Simulation summary

compound & system & method & remark & O 1s binding energy shift in the initial-state approximation, relative to the O mean in the pristine film [eV] & initial-state contribution to the O 1s binding energy shift, referenced to the same atom with no defect present [eV] \\
\hline
low-density amorphous structure of InGaZnO$_{4}$ at 5.53 grams per cubic centimetre & O atom (bonded to 2 Ga and 1 Zn; 2.72 Å from the defect) at interstitial H (charge +1; as a hydroxyl; nearest metals Zn at 2.5 Å, Ga at 2.7 Å, In at 2.8 Å, Zn at 2.9 Å and Zn at 3.0 Å) & r2SCAN meta-GGA & not checked against measurements; a learned potential made the glass; without the cell's charged background, about 0.2 eV higher per unit of positive charge; with the core hole its sign may differ & -0.37 & 0.23 \\